Ag4Cu3Al in P3m1 by vdW-DF3-opt2 => D(E) averaged from about 0.4 eV below to about 0.4 eV above EF 0.288 states/eV per atom
In4Sb2Te9 in C2/m, monoclinic by mBEEF => D(E) averaged from about 0.4 eV below to about 0.4 eV above EF 0.250 states/eV per atom